Simulation summary

low-density amorphous form of SiO₂, one He atom, at one cell's bottleneck, centred 2.83 Å from the nearest atom of the undisturbed glass, closest contact He to O 2.85 Å; r2SCAN+rVV10 (remark: not checked against measurements; the glass is a bond-switching model; what the saddle joins is unconfirmed); overall permeation barrier along the optimal minimum-energy path (MEP) through the glass, referenced to the isolated gas species -0.02 eV; diffusion barrier (highest point on the lowest-barrier path through the glass, relative to the lowest-energy site) 0.02 eV; ZPVE contribution to the permeation energy barrier 0.01 eV